## palladium cluster (n = 4) on a bare NiAl(110) substrate, lowest-energy 3D or upright configuration
r2SCAN+rVV10 results
minimum Pd-Pd interatomic distance in the cluster: 2.60 Å
d_min(Al_surf): 2.40 Å
cluster net charge from Bader analysis: -2.36 e
cluster net spin magnetic moment from Hirshfeld analysis: 0.0 μB
cluster–substrate binding energy excluding the relaxation of the detached cluster (positive = bound): 8.59 eV

## Pd_2 cluster on 1L-MoSe2, energetically best arrangement flat on the substrate
r2SCAN+rVV10 results
minimum Pd-Pd interatomic distance in the cluster: 3.13 Å
d_min(Se_surf): 2.39 Å
cluster net charge from Bader analysis: 0.11 e
cluster net spin magnetic moment from Hirshfeld analysis: 0.0 μB
cluster–substrate binding energy excluding the relaxation of the detached cluster (positive = bound): 4.29 eV

## a 5-atom Pd cluster on monolayer 1T-SnS2, lowest heaped or upright form
r2SCAN+rVV10 results
minimum Pd-Pd interatomic distance in the cluster: 2.75 Å
d_min(S_surf): 2.19 Å
cluster net charge from Bader analysis: 0.61 e
cluster net spin magnetic moment from Hirshfeld analysis: 0.0 μB
cluster–substrate binding energy excluding the relaxation of the detached cluster (positive = bound): 9.34 eV

## Pd_3 cluster on 1L-MoTe2, energetically best arrangement flat on the substrate
r2SCAN+rVV10 results
minimum Pd-Pd interatomic distance in the cluster: 2.91 Å
d_min(Te_surf): 2.51 Å
cluster net charge from Bader analysis: -0.47 e
cluster net spin magnetic moment from Hirshfeld analysis: 0.0 μB
cluster–substrate binding energy excluding the relaxation of the detached cluster (positive = bound): 5.80 eV